DFT-HSE06 run on TaSbRh6 (space group P4/mmm, tetragonal), superlattice with 1/1 periodicity finished: θD from elastic constants = 442.6 K
DFT-PBEsol run on OsN2 (space group Pnnm, orthorhombic) finished: θD from elastic constants = 672.5 K
PET-OMAD-S (machine-learned potential) run on CdZnMg2SSe3 (space group Cm, monoclinic), superlattice with 1/1 periodicity finished: θD from elastic constants = 228.0 K
SevenNet-0+D3(BJ) (machine-learned potential) run on AuAgLa2O4 (space group P-1, triclinic), superlattice with 1/1 periodicity finished: θD from elastic constants = 254.5 K